| Formula | Space group | Case | Method | Remark | ⁹¹Zr anisotropic hyperfine coupling constant b (A∥ = a + 2b) [MHz] |
|---|---|---|---|---|---|
| HfZrO4 | Pc | La on Zr's site next to W on Hf's site, polar orthorhombic phase, Hf and Zr in alternate (001) planes, charge -3, spin 1, about C1 symmetry, nucleus: Zr with 7 O at 2.06 to 2.22 Å, 3.46 Å from the atom with the most spin | r2SCAN on HSE06 geometries | hardly checked against measurements for such a metal; the isotropic part lacks core polarization; in a test radical the isotropic part was over 25% off the all-electron value | -0.42 |